Simulation summary

rhombohedral ScInAl2O6 (space group R3, #146) by DFT (PBEsol) → elastic modulus C44 97.72 GPa, Poisson's ratio (Voigt–Reuss–Hill average) 0.269, longitudinal sound velocity v_l (polycrystalline) 7.896 km s⁻¹, transverse elastic wave velocity in the polycrystal 4.441 km s⁻¹, Θ_D (elastic) 683.1 K